{"compound": "monoclinic ZrO₂(1̄11), hydroxylated, with 2.3 terminal and 2.3 μ-OH and 2.3 H₂O per nm²", "system": "etch step HBr(g) → Br (on 1 Zr) + H (on 1 O) (HBr splitting its H-Br bond, starting over Zr and O), 1.33 nm² cell", "method": "r2SCAN+rVV10", "remark": "not checked against measurements", "adsorption energy E_ads before reaction (negative = exothermic) [eV]": -0.43, "product energy relative to the separated reactants [eV]": -1.66, "energy change for the same dissociation from isolated reactants to the lowest-energy product found, in any bonding arrangement [eV]": -1.71}
{"compound": "w-aluminium nitride", "system": "Ge(Al)–Sc(Al) center, in its lowest form at each charge", "method": "DFT (r2SCAN)", "remark": "not checked against measurements", "lowest principal value of the defect elastic dipole, q = +1, Fermi energy at the valence-band maximum (expansion positive) [eV]": 7.5, "intermediate principal component of the defect elastic dipole in charge state +1, Fermi energy at the valence-band maximum, positive for a defect that expands the host [eV]": 8.8, "highest elastic dipole principal value for the defect with charge +1, Fermi level at the top of the valence band (expansion positive) [eV]": 13.5}
{"compound": "molecular O₂ at an interstitial site in a-In-Ga-O (In:Ga atomic ratio 1:5)", "system": "at a site beside a void where it rests at charge 0 as a triplet O2 molecule, with O bonded to no metal, and O bonded to no metal, Fermi level at the conduction band minimum, against O2 gas", "method": "hybrid DFT (HSE06)", "remark": "a learned potential made the glass; not checked against measurements, and a related check on crystals missed; without dispersion; one site in one model", "ΔEf (charge 0) [eV]": 0.63, "ΔEf (charge -1) [eV]": -0.56, "ΔEf (charge -2) [eV]": -1.22}
{"compound": "o-hafnium(IV) oxide", "space_group": "Pca2₁, orthorhombic", "system": "N(O)–Sc(Hf) center, charge +3, spin 1/2, on the O site with 3 Hf at a mean 2.10 Å, about C1 symmetry, nucleus: Hf with 6 O at 2.04 to 2.23 Å and 1 N at 2.30 Å, 2.3 Å from the atom with the most spin", "method": "DD-PBE0 on HSE06 geometries", "remark": "the electron may be partly the host's own", "local spin population from Voronoi analysis [electrons]": 0.003}
{"compound": "amorphous In-Zn oxide (In:Zn = 1:3)", "system": "O atom (neighbours Zn at 1.97 Å (which has 4 O), Zn at 2.00 Å (4 O), Zn at 2.03 Å (4 O), Zn at 2.15 Å (4 O); 2.53 Å from the defect) at an O vacancy (charge +2; the missing O was bonded to 4 Zn; nearest metals Zn at 2.2 Å, Zn at 2.4 Å, Zn at 2.5 Å, Zn at 2.8 Å and Zn at 3.5 Å)", "method": "HSE06 ΔSCF on r2SCAN geometries", "remark": "not checked against measurements; a learned potential made the glass; without the cell's charged background, about 0.2 eV higher per unit of positive charge", "oxygen 1s core-level binding energy minus its mean value in the film without defects [eV]": 0.63}
{"compound": "amorphous SiO₂ surface with 4.1 OH groups per square nanometer", "system": "reaction O-H* + O-SiMe(OMe)2* → (O)2SiMe(OMe)* + MeOH (later ligand exchange; following O-H* + SiMe(OMe)3 → O-SiMe(OMe)2* + MeOH; the grafted Si is bonded to one O of the surface), 1.45 nm² cell", "method": "r2SCAN+rVV10", "remark": "not checked against measurements; one patch of a glass that a learned potential made", "reaction energy to the separated products [eV]": 0.68, "reaction energy excluding product desorption [eV]": 0.32, "gaseous product desorption energy [eV]": 0.36}
{"compound": "cleavage of the Si–O bond in the oxynitride cluster model Si(NH₂)₃–OSiH₃ of silicon oxynitride by F⁻ and NH₄⁺ in water", "system": "3 further explicit waters, etchant at 1 mol/L, its parts already together, associative path", "method": "r2SCAN-D4/SMD//B3LYP-D4", "remark": "this method missed its lab check; probably overstates the barrier, as another protonated group would leave first", "maximum Gibbs energy rise from the reactants or any on- or off-path minimum to a later transition state at 25 °C [kJ/mol]": 70.4, "log₁₀(k_TST/s⁻¹) per bond (25 °C, [preassociated etchant] = 1 M)": 0.5}
{"compound": "isolated Co adatom on Ru(0001) whose top layer contains Pb at a fraction of 1/4", "method": "r2SCAN+rVV10", "remark": "not checked against measurements; the adatom is metastable, as it's lower once it enters or rearranges the surface; the slab's magnetism may be an artefact; the added element's arrangement is assumed", "ΔE_hop, easy direction [eV]": 0.733, "exchange diffusion barrier with a surface atom [eV]": 1.070}
{"compound": "low-density a-InGaZnO₄ (ρ = 4.75 g/cm³)", "system": "nearest metal to an H on metal at an O vacancy holding one H (charge +1)", "method": "r2SCAN ΔSCF", "remark": "not checked against measurements; a learned potential made the glass; some sites include a lasting rearrangement of the glass", "1σ width of the Ga 2p core-level shift (CLS) distribution for the 13 sites where that species is Ga [eV]": 0.31}
{"compound": "α-aluminum(III) oxide", "system": "As(O) defect, net spin 0 μB at charge +3 and 1 μB at charge +2, in a metastable form at charge +3", "method": "DD-r2SCAN", "remark": "it has rearranged away from the named sites; one charge is never the lowest (negative U)", "ΔQ (+3/+2) [amu^½ Å]": 3.82, "ΔR_max between charge states +3 and +2 [Å]": 0.36}
{"compound": "reactant complex of the gas-phase protolysis Al(CH3CH(CH3)O)(CH3)2 + CH3SH → Al(CH3CH(CH3)O)(CH3S)(CH3) + CH4", "system": "singlet", "method": "PW6B95-D3(BJ)//ωB97X-D3(BJ)", "remark": "not checked against measurements", "enthalpy relative to the separated reactants at 298 K [kJ/mol]": -56.1}
{"compound": "interstitial Au atom in organosilicate glass (SiCOH) with CH3:Si = 1:1", "system": "charge 0, mean over cells", "method": "HSE06 on r2SCAN geometries", "remark": "not checked against measurements; the glass is a bond-switching model; a saddle is unconfirmed; a lower path may be missing", "barrier for 10 Å migration out of its deepest site [eV]": 1.18}
{"compound": "a-SiO₂ on a-InGaZnO₄", "system": "O atom (bonded to 1 H at 0.97 Å and 2 In at 2.09 to 2.13 Å; bonded to the added H; 0.9 Å into the amorphous InGaZnO4 from the interface) at a Ga vacancy with added 2 H (charge +1; 2.1 Å into the amorphous InGaZnO4 from the interface) in a stack", "method": "HSE06 ΔSCF", "remark": "atoms' shifts narrowly missed their lab check; one small model of the interface; includes a wider rearrangement of the stack; an unsure alignment; atoms move off their sites", "EB − ⟨EB⟩ for O 1s (average taken inside the amorphous InGaZnO₄ without the defect) [eV]": 1.45}
{"compound": "breaking of the Mo-O bond in a cluster model of MoO₃, MoO₂(OH)-OMoO₂OH, on reaction with F⁻ in the aqueous phase", "system": "no further explicit waters, etchant at 1 mol/L, a path on which the metal first binds the new group", "method": "r2SCAN-D4/SMD//B3LYP-D4", "remark": "this method missed its lab check; the change with temperature is unreliable; the vibrations don't confirm a saddle; the metal has fewer neighbors than in many solids, so may react far more easily than its film; the metal may hold too few waters; with so few waters the barrier may be far off; ωB97M-V's barriers on metals are below measured ones; forms with a further bridge, which can be much lower, were left out", "log10 of the Eyring rate constant per bond (s⁻¹) at 80 °C and 1 M etchant": 9.9}
{"compound": "amorphous Ga-Zn mixed oxide with a molar Ga-to-Zn ratio of 5:1", "system": "O atom (of a hydroxyl; neighbours Ga at 1.90 Å (which has 4 O), Ga at 2.04 Å (5 O); H at 0.982 Å; 0.98 Å from the defect) at interstitial H (charge +1; as a hydroxyl; nearest metals Ga at 2.3 Å, Ga at 2.4 Å, Ga at 2.6 Å, Zn at 2.6 Å and Ga at 3.1 Å)", "method": "LAK with a full core hole on r2SCAN geometries", "remark": "such values missed their lab check; a learned potential made the glass", "chemical shift of the O K absorption edge onset vs. the same atom with the defect absent [eV]": 1.63, "ΔE_centroid (O K-edge XAS, relative to the same atom without the defect) [eV]": 0.82}
{"compound": "supported Co_2 cluster on bare m-WO₃(001)", "system": "lowest form found, unreacted with the surface", "method": "HSE06+D3(BJ)//r2SCAN+rVV10", "remark": "the same calculation in r2SCAN+rVV10 missed its lab check; an atom lies within the surface", "E_bind per atom, free-atom reference (positive = stable) [eV]": 2.73}
{"compound": "one N₂ molecule on unsupported monolayer 1H-MoS₂ with a double S vacancy spanning both faces at the shortest possible distance", "method": "HSE06-D3(BJ) on r2SCAN+rVV10 geometries", "remark": "r2SCAN+rVV10 missed its lab check on the few such cases measured; the gas bonds to the opening on its way, and may stay there; the molecule can also react with the sheet; partly strain, at r2SCAN+rVV10's lattice constant", "energy of the penetration transition state with respect to the free gas [eV]": 0.72, "permeation barrier from the physisorbed state [eV]": 0.93}
{"compound": "the reaction N2H4* → 2 NH2* on Mo(321) precovered with 7.2 Cl per nm²", "system": "1.11 nm² cell", "method": "harmonic transition-state theory on rev-vdW-DF2", "remark": "this method missed its lab check on clean surfaces' barriers", "log10 kf(200 °C) in s⁻¹": 8.5, "log10 kf(300 °C) in s⁻¹": 9.4, "log10 kf(400 °C) in s⁻¹": 10.0, "log10 of the backward rate constant in site⁻¹ s⁻¹ at 300 °C and unit coverages": -14.8}
{"compound": "amorphous ZnSnO3", "system": "reaction Sn-O + NH3 → Sn-NH2 + H-O of one molecule with one Sn-O bond, at one 1.96 Å bond picked for a low transition state, with the attacked Sn bonded to 5 O, and the leaving O to 1 Sn and 2 Zn at angles of 110° and 112° to the bond", "method": "r2SCAN+rVV10", "remark": "a learned potential made the glass; other bonds change too; the attacked bond doesn't fully break; includes a lasting rearrangement of the glass", "ZPE(products) − ZPE(free reactant molecule) − ZPE(empty glass) [eV]": 0.13}
{"compound": "ordered Hf₀.₅Zr₀.₅O₂", "space_group": "Pc, monoclinic", "system": "Rh(Hf) defect, polar orthorhombic phase, Hf and Zr in alternate (001) planes, charge 0, spin 1/2, about C1 symmetry, nucleus: Zr with 7 O at 2.06 to 2.29 Å, 3.62 Å from the atom with the most spin", "method": "DD-PBE0 on HSE06 geometries", "remark": "hardly checked against measurements for such a metal; the isotropic part is numerically unsure by about 3 MHz; the isotropic part lacks core polarization", "isotropic hyperfine parameter a for zirconium-91 [MHz]": -12.9}
{"compound": "amorphous-phase HfOF₂", "system": "reaction Hf* + 4 F* + 4 HNMe2(g) → Hf vacancy + Hf(NMe2)4(g) + 4 HF(g) at a top Hf atom (originally bonded to 6 F), 1.39 nm² cell", "method": "rev-vdW-DF2//r2SCAN+rVV10", "remark": "r2SCAN+rVV10 missed its lab check on which materials etch; one site of one small amorphous model", "ΔE_rxn per atom removed (overall reaction) [eV]": 6.81}
{"compound": "β-Ga2O3", "space_group": "C2/m", "system": "Mg on Ga's site next to interstitial Ga, in its lowest form at each charge", "method": "DD-r2SCAN", "remark": "not checked against measurements", "transition level (2+/0) above Ev [eV]": 5.06, "dε(+2/0)/dP, referenced to the VBM [meV/GPa]": 38, "shift per unit pressure of the (+2/0) trap depth measured from the conduction band edge, EC − ET [meV/GPa]": 6}
{"compound": "O vacancy with added F near the Al₂O₃/GaN(0001) interface", "system": "1.1 Å into the amorphous Al2O3 from interface 1, the Ga face, (0001), of GaN against Al2O3", "method": "hybrid DFT (HSE06)", "remark": "one site in one model; includes a wider rearrangement of the stack; a lower structure may be missing; not checked against measurements", "binding energy of F in the p-type limit (EF at the GaN VBM, free-atom reference, positive if bound) [eV]": 3.84, "energy gain on capture of a neutral F atom from vacuum (Fermi level at the centre of the GaN gap, positive if exothermic) [eV]": 5.45}
{"compound": "the aqueous cleavage of the Mo-O bond of MoO2(OH)-OMoO2OH (a cluster model of MoO3) by acid hydrolysis with H3O⁺", "system": "no further explicit waters, etchant at 1 mol/L, hydrolysis", "method": "r2SCAN-D4/SMD//B3LYP-D4", "remark": "this method missed its lab check; includes the metal's uptake of water; the metal may hold too few waters; with so few waters the separated reactants lie too high, so the etchant seems too reactive; forms with a further bridge, which can be much lower, were left out", "free energy of the pre-reaction complex with respect to the isolated reactants at 25 °C [kJ/mol]": -1.7, "Gibbs free energy change from the separated reactants to the product complex at 25 °C [kJ/mol]": 47.0}
{"compound": "clean (100) surface of NiO", "system": "etch step SF4(g) → F (on 1 Ni) + SF3 (on 2 Ni and 1 O), with the surface's Ni-O parted (SF4 breaking its S-F bond), 1.38 nm² cell", "method": "HSE06-D3(BJ)//r2SCAN+rVV10", "remark": "not checked against measurements; no Hubbard U; the path starts from an adduct; the saddle covers only a later part of the step", "activation barrier relative to the adsorbed state [eV]": 0.62, "ETS − E_separated reactants [eV]": -0.21, "overall energy barrier (largest energy rise from any state to any later state) [eV]": 0.62}
{"compound": "uncovered (110) face of tantalum", "system": "N atom (bonded to H and 2 Si, and to Ta of the surface) of intact adsorbed SiMe3(NHSiMe3), coverage 0.81 per nm²", "method": "r2SCAN on r2SCAN+rVV10 geometries", "ground-state partial charge on N from Bader analysis [e]": -1.97, "final-state Bader charge of N, including the core-hole charge [e]": -1.65, "increase in the adsorbate's Bader electron population with the core hole (an overestimate of the charge transfer)": 0.48}
{"compound": "bare 4H-SiC(112̄0)", "system": "C atom (in C2H5S; bonded to 2 H, C and S) of reacted EtSH (split into C2H5S (on Si) and H (on C)), coverage 0.93 per nm²", "method": "PBEsol ΔSCF on r2SCAN+rVV10 geometries", "remark": "its lab check passed, but had no case like this; other products may be lower", "binding energy Eb of the carbon 1s level with respect to the vacuum level of the surface without adsorbates (calibrated to one measured line) [eV]": 290.12, "carbon 1s core-electron binding energy shift (ΔCEBE) from the same level in the substrate [eV]": 2.02}
{"compound": "tetragonal strontium titanium trioxide", "space_group": "I4/mcm, tetragonal", "system": "Co(Ti) defect, charge -1, spin 2, about C1 symmetry, nucleus: O with 1 Ti at 1.87 Å, 1 Co at 2.01 Å and 4 Sr at 2.68 to 2.80 Å, 2.01 Å from the atom with the most spin, mean of 4 alike", "method": "r2SCAN on HSE06 geometries", "remark": "the ground state is unsure; some of the distortion may be the host's own; in a test radical the isotropic part was over 25% off the all-electron value", "isotropic hyperfine parameter a for ¹⁷O [MHz]": -16.6, "A_dip(¹⁷O) (A∥ = A_iso + 2A_dip) [MHz]": -3.22}
{"compound": "Sn-doped t-ZrO₂ (P42/nmc, 6.25% Sn on cation sites)", "system": "clamped to the polar phase's (111) plane at -2% biaxial strain, in its own lowest orientation, one quasi-random Zr30Sn2O64 cell", "method": "DFT (r2SCAN)", "remark": "not checked against measurements; the tetragonal cell is distorted, and is tetragonal only on average", "mean electronic dielectric constant": 4.88}
{"compound": "outward diffusion of N at the Al-terminated Al3Ta(110) surface", "system": "the most weakly bound atom of an adsorbed layer of 4.3 N atoms/nm² (3 per cell), with the others left on the surface, from its most stable site up to 2.15 Å deep to that on the surface", "method": "BEEF-vdW on rescaled rev-vdW-DF2 geometries", "remark": "not checked against measurements", "overall energy barrier without zero-point correction [eV]": 1.02}
{"compound": "α-germanium", "system": "Sb(Ge)–Sn(Ge) center, at the measured lattice, charge +1, atom: Sb with 3 Ge at 2.61 Å and 1 Sn at 2.76 Å, part of the defect", "method": "HSE06 ΔSCF on r2SCAN geometries", "remark": "such values missed their lab check, which had only other elements; one k-point can split like atoms by about 0.3 eV", "Sb 3d core-level binding energy shift relative to substitutional Sb on the Ge site in charge state +1 [eV]": -0.10}
{"compound": "IrSi (iridium monosilicide)", "space_group": "Pnma, orthorhombic", "system": "Ge(Ir) defect, rich limits set by the pure elements or spontaneous vacancies, ignoring other compounds", "method": "PBEsol on r2SCAN geometries", "remark": "not checked against measurements", "dissolution energy of Ge from bulk Ge (Ir-rich) [eV]": 2.11, "dissolution energy of Ge from bulk Ge (Si-rich) [eV]": 0.66}